First-principles data

1. triclinic FrBa$_2$NpO$_6$ (space group P-1, No. 2), no spin: r²SCAN E$_f$ -2.82 eV per atom